Benchmark for FeHfF6 (R-3)

Lattice constant c
- calculated, DFT (PBEsol): 13.95 Å
- expt.: 14.03 Å (LiSbF6 type, low-temperature form, at or below 258 K)